DFT results

Hf2CAs (R3m, No. 160) | mBEEF | energy of formation: -0.99 eV/atom
Ca4Pd (Pm-3m) | LAK | energy of formation: -0.26 eV/atom
Ag2ZnGeTe4 (I-42m, No. 121) | MACE-MPA-0 (machine-learned potential) | shear modulus (Hill average): 10.64 GPa | Young's modulus (Hill average): 29.08 GPa | elastic constant C11: 42.23 GPa | elastic constant C12: 30.84 GPa | elastic constant C13: 32.70 GPa | elastic constant C33: 51.41 GPa
ZnSc2SnN4 (I-4, No. 82) | r²SCAN (remark: without LO-TO splitting) | top optical phonon: 638 cm-1
La2GaSi2Ge (P-6m2, No. 187) | HSEsol+SOC | computed band gap: 0.00 eV
NaLaSSe (R3m, No. 160) | GGA-PBEsol | computed smallest direct gap: 2.704 eV
PtSe (R3m, No. 160), under biaxial strain of +1% in the (0001) plane | r²SCAN (remark: without LO-TO splitting) | top optical phonon: 228 cm-1
Zr6Nb (R-3, No. 148) | HSEsol | computed band gap: 0.00 eV
zinc-blende CdTe (F-43m), -0.8% uniaxial strain along [110] | DFT-LDA | energy relative to the unstrained cell: 0.314 meV/atom | uniaxial stress, positive in tension: -0.354 GPa
GaAl4P2As3 (Imm2, No. 44) | GGA-PBEsol | volume: 21.8 Å³/atom
CuInCl4 (I-4, No. 82) | DFT-LDA | mean electron mass: 0.38 m_e
TaCu3 (P4/mmm, No. 123) | HSE | computed band gap: 0.00 eV